dissociation of an isolated SiH(OH)3 molecule into Si(OH)3 and H⁻ upon capture of a free electron | PBE0-D3(BJ)//ωB97X-D3(BJ) (remark: not checked against measurements) | 0 K thermochemical limit for the reaction 3.32 eV
Mo on Pd(100) in pseudomorphic registry | RPBE (remark: the same calculation in r2SCAN+rVV10 missed its lab check on wetting; the program warned about an electronic state; the slab's magnetism may be an artefact) | ΔE_f (ML 1) per atom vs. unstrained bulk metal, negative for wetting 0.91 eV | energy per atom to add ML 2, referenced to strain-free bulk metal -0.07 eV | change in surface energy on adding the first monolayer, relative to the bulk metal 1.83 J/m^2 | binding energy per atom of the first monolayer relative to free atoms (positive = bound) 4.74 eV | energy cost per atom of placing the first monolayer in the second layer, with the substrate's top layer above it -1.32 eV
gas-phase dissociation SiMe2(vinyl)⁻ → SiMe2⁻ + C2H3 | ωB97M-V//ωB97X-D3(BJ) (remark: not checked against measurements) | fragmentation energy at 0 K 3.73 eV
aqueous [Cu(SO4)(OH)]²⁻, linear, singlet, ligand bound by 1 sulfuryl O; ligand, in any protonation state: sulfate | ωB97M-V/SMD//B3LYP-D4 with no outer waters | Wiberg bond order from Cu to the ligand's sulfuryl O 0.23 | Cu-OH bond order (Wiberg) 0.30